DFT results

Cd3PbSe4 (Pm-3m) | PET-MAD-S 1.6 (machine-learned potential) | heat of formation -0.6 eV/atom
KHf2PbS6 (C2/c) | GGA-PBEsol | heat of formation -1.2 eV/atom
La12PdAuIn4 (P-62m) | GGA-PBEsol | heat of formation -0.4 eV/atom
Ag2InAsS4 (Ama2) | PET-MAD-S 1.6 (machine-learned potential) | heat of formation -0.3 eV/atom
SrSe2 (C2/c) | HSE (remark: doubtful: it includes the strain energy of another functional's geometry) | heat of formation -1.5 eV/atom
Ag2HfWO6 (Fm-3m) | GGA-PBEsol | heat of formation -1.9 eV/atom
ZrRuCoGa (P-42m) | WC (remark: doubtful: it includes the strain energy of another functional's geometry) | heat of formation -0.5 eV/atom
LuYAsSb (R3m) | r²SCAN | heat of formation -1.5 eV/atom
Zr6ZnBi2 (P-62m) | PET-MAD-S 1.6 (machine-learned potential) | heat of formation -0.4 eV/atom
Fe3CoMnNi (P4mm) | GGA-PBEsol | heat of formation 0.1 eV/atom
ordered ScIr2Sn0.5Ge0.5 (P4/nmm) | PET-OMat-S (machine-learned potential) | heat of formation -0.7 eV/atom
Ag2Cu5 (C2/c) | GGA-PBEsol | heat of formation 0.1 eV/atom